Formula & Space group & System & Method & Remark & Result \\
\hline
CF on the (0001) surface of ruthenium & - & - & rev-vdW-DF2 & this method missed its lab check & E$_{form}$ (ref. CH$_{4}$(g), HF(g), H$_{2}$(g)) 1.04 eV \\
Si(001)-(2×1) with spectator H adatoms and a single C atom in the closest equivalent top-layer site without a direct bond to the reaction site & - & reaction Cl* + H* → HCl(g) (recombinative desorption) at neighbouring atoms of two dimers in one row (Si-Cl and Si-H), 2.36 nm² slab cell & transition-state theory on rev-vdW-DF2//r²SCAN+rVV10 & r2SCAN+rVV10 missed its lab check on barriers; a lower path may exist; the products lie above the transition state & lg(k/s⁻¹) at 400 °C -6.3; lg(k/s⁻¹) at 600 °C -1.6; lg(k/s⁻¹) at 800 °C 1.3; lg(k/s⁻¹) at 1000 °C 3.3 \\
dehydrated amorphous SiO$_{2}$ with 1.4 free OH groups per nm² and strained, exposed Si atoms & - & reaction MoO2Cl2 → MoO2Cl2* (in which the surface's O-Si bond parts) at a full inhibitor layer of butanethiol (bound by BuSH → C4H9S* + H*; 0.7 per nm²), 1.45 nm² supercell, gas pressure 10 Pa & transition-state theory on r²SCAN+rVV10 & not checked against measurements; an unconfirmed saddle; one patch of a glass that a learned potential made; the slab has a lower form; with estimated vibrations & Arrhenius activation energy of the surface reaction starting from the adsorbed state at 400 °C 0.14 eV; log10 of the prefactor of the reaction from the adsorbed state in s⁻¹ at 400 °C 11.8; log10 of the forward rate constant from the adsorbed state (s⁻¹) at 400 °C 10.7; log10 of the backward rate constant (s⁻¹) at 400 °C 5.2; log10(r$_{fwd}$ / s⁻¹) per site at 400 °C, reverse reaction neglected 2.8 \\
CdF$_{2}$ (bulk) & Fm-3m & etch reaction CdF2(s) + 2 Hhfac(g) → Cd(hfac)2(g) + 2 HF(g) & ωB97M-V//r²SCAN+rVV10 & only r2SCAN+rVV10 has a lab check's verdict & ΔE$_{rxn}$ per atom removed (overall reaction) 1.97 eV \\
HfF4(100) & - & reaction HfH* + 3 F* → Hf vacancy + HfHF3(g) at a top Hf atom (originally bonded to 6 F), 1.52 nm² cell & HSE06-D3(BJ)//r²SCAN+rVV10 & not checked against measurements & desorption energy of the etching product 3.10 eV \\
monoclinic HfO2 & P21/c & Tc on Hf's site, net spin 1 μB at charge -2 and 0 μB at charge -3 & HISS & one charge is never the lowest (negative U); a lower electronic state was found; such values missed their lab check & vertical excitation energy from the defect level to the CBM, initial charge state -3 1.88 eV \\
bare (010) surface of NiSi (space group Pnma, b < a and b < c) & - & surface Ni atom (bonded to 6 Si, and to Ru of the adsorbate; 1.2 Å below the adsorbate-free surface's top heavy atom) beside intact adsorbed RuO4, 0.89 nm⁻² coverage & RPBE ΔSCF on r²SCAN+rVV10 geometries & its lab check passed, but had no case like this; the thin slab distorts; the surface is metastable, as it has a lower form; partly dissociated, with a bond stretched by over 18%; at best metastable, as a reacted form is lower & Ni 2p3/2 BE shift from the substrate signal -0.52 eV \\
a-In-Zn-O (cation ratio In:Zn = 1:1) & - & Zn atom (bonded to 4 O; 3.21 Å from the defect) at interstitial H (charge -1; as H on metal; nearest metals Zn at 1.8 Å, In at 1.9 Å, Zn at 2.0 Å, Zn at 3.0 Å and In at 3.1 Å) & HSE06 on r²SCAN geometries & such values missed their lab check; a learned potential made the glass; it may ionize in a larger cell; usually not the lowest form at this charge; the sign means little, as η is near 1 & ⁶⁷Zn quadrupole coupling C_Q (eQV_zz/h) 15.0 MHz \\